Calculated properties

According to WC, a sheet of S2 W1 (both in-plane lattice constants changed by +1%) has an electron affinity of 4.00 eV.

According to DFT (PBEsol), a sheet of Ga1 Se1 (both in-plane lattice constants changed by -2%) has an electron affinity of 3.45 eV.

At the HSE06@PBE level, a sheet of Al5InTe3Se3 (+4% biaxial strain in its plane) (remark: doubtful) shows an electron affinity of 3.81 eV.

According to MS2, a sheet of Hf2 S1 Se3 has an electron affinity of 5.12 eV.

At the BLYP level, a sheet of Bi1 Ge2 S5 Sb1 (remark: doubtful) shows an electron affinity of 4.61 eV.

According to DFT-LDA, a sheet of InS has an electron affinity of 4.00 eV.

According to DFT (PBE), a sheet of Mg1 O3 Sn2 (+1% uniaxial strain along the shortest lattice vector) has an electron affinity of 2.51 eV.

According to HSE06 hybrid DFT, a sheet of Li3InGa2S6 has an electron affinity of 4.09 eV.

At the PW91 level, a sheet of Mg2 S1 Se6 Si1 (both in-plane lattice constants changed by +1.5%) (remark: doubtful: the cells may differ in a second way, such as a distortion that only some of them made, so their differences needn't come from the stated change) shows an electron affinity of 5.28 eV.

At the DFT (PBEsol) level, a sheet of Ge1 Sb2 Te4 (in-plane uniaxial ε = +1%, ⊥ shortest lattice translation, other dimensions kept constant) (remark: doubtful) shows an electron affinity of 4.27 eV.

According to DFT (PBE), a sheet of Bi1 In2 Sb1 Te6 (+1% uniaxial strain along the shortest lattice vector) (remark: doubtful) has an electron affinity of 5.17 eV.

According to r2SCAN meta-GGA, a sheet of In3GaSe3S (remark: doubtful) has an electron affinity of 4.29 eV.